Calculated properties

At the DFT-r2SCAN level, Mn11TiZr (#8) shows a calculated band gap of 0.00 eV.
According to DFT-r2SCAN, Ag5Ca6 (#71) has a volume of 27.1 Å³/atom.